Simulation summary

## Rb$_6$GeBr$_8$ (R$\bar{3}$)
r2SCAN+rVV10 results
energy above the convex hull: 33 meV per atom
cohesion energy: 3.08 eV per atom
mass density: 3.69 g cm⁻³